{"formula": "4H-silicon carbide", "case": "carbon-on-silicon antisite defect complexed with silicon-site magnesium, 4H polytype, charge 0, spin 1, on the hexagonal site of Si and the quasi-cubic site of Si, about C1 symmetry, nucleus: C with 3 Si at 1.85 Å and 1 Mg at 2.17 Å, 3.15 Å from the atom with the most spin", "xc": "r²SCAN on HSE06 geometries", "remark": "the ground state is unsure", "net spin on the atom (in its Voronoi cell) [electrons]": 0.416}
{"formula": "cubic GaAl₃P₄", "sg": "No. 215", "case": "gallium-site gold, alloy with ordered site occupancies", "xc": "DD-RSH-CAM", "remark": "spin-orbit coupling matters here, and is left out; less sure for a partly filled d or f shell", "transition level above valence band (+1/0) [eV]": 0.32, "transition level below conduction band (+1/0) [eV]": 2.14, "transition level above valence band (0/-1) [eV]": 1.01, "transition level below conduction band (0/-1) [eV]": 1.46, "transition level above valence band (-1/-2) [eV]": 1.43, "transition level below conduction band (-1/-2) [eV]": 1.04}
{"formula": "Ta(CH₃O)₅ + HI → Ta(CH₃O)₄I + CH₃OH (gas-phase protonolysis)", "xc": "PW6B95-D3(BJ)//ωB97X-D3(BJ)", "remark": "the same calculation in ωB97M-V missed its lab check on transition metals' reaction enthalpies", "reaction enthalpy at 298 K [kJ/mol]": -28.0}
{"formula": "beryllium solute at the Σ5 (310)[001] coincidence-site-lattice symmetric tilt boundary in bcc molybdenum", "case": "solute coverage of one atom per 0.78 nm²", "xc": "DFT (PBEsol)", "remark": "the same calculation in r2SCAN missed its lab check", "segregation energy from a substitutional site in bulk Mo (negative if bound) (most stable site) [eV]": -1.07}
{"formula": "(101̄4) facet of MgCl₂", "case": "reaction Mg* + 2 Cl* + 2 CNCH3(g) → Mg vacancy + MgCl2(CNCH3)2(g) at a top Mg atom (originally bonded to 5 Cl), 1.56 nm² supercell", "xc": "rev-vdW-DF2//r²SCAN+rVV10", "remark": "not checked against measurements", "overall reaction energy per atom removed [eV]": 1.28}
{"formula": "conversion of surface-bound HCOOH to surface-bound COOH and one H adatom on Rh(211) with acac preadsorbed at an areal density of 1.7 nm⁻²", "case": "1.78 nm² cell, acac: acetylacetonate", "xc": "r²SCAN+rVV10//rev-vdW-DF2", "remark": "the same calculation in rev-vdW-DF2 missed its lab check on clean surfaces' barriers; no saddle, as the path falls straight to the products; the slab's lower magnetic state isn't used", "energy of the proposed path's top above the adsorbed reactant [eV]": 0.08, "energy of the proposed path's top above the separately adsorbed products [eV]": 1.12}
{"formula": "gaseous Cu(acac)(CO)", "case": "name: (acetylacetonato)(carbonyl)copper", "xc": "binary-encounter-Bethe (BEB) theory on G0W0 levels//ωB97X-D3(BJ)", "remark": "not checked against measurements", "total electron-impact ionization cross section at 10 eV [Å²]": 0.370, "total electron-impact ionization cross section at 12 eV [Å²]": 1.14, "total electron-impact ionization cross section at 15 eV [Å²]": 2.77, "total electron-impact ionization cross section at 20 eV [Å²]": 6.87, "total electron-impact ionization cross section at 30 eV [Å²]": 13.5, "total electron-impact ionization cross section at 50 eV [Å²]": 19.7}
{"formula": "near-interface O_i at the GaN(0001)/Al₂SiO₅ interface", "case": "interface 2: N-polar GaN (0001̄) vs. amorphous Al₂SiO₅, site 1.3 Å inside the Al₂SiO₅, bonded to 2 Al + 1 Si when charged +2, to 3 Al when charged -2", "xc": "hybrid DFT (HSE06)", "remark": "one site in one model; includes a wider rearrangement of the stack; the defect moves or rebonds away from this site; its depth differs with its charge; this method missed its lab check; includes rebonding", "mass-weighted displacement ΔQ between the charge states (0/-2) [amu^½ Å]": 22.5}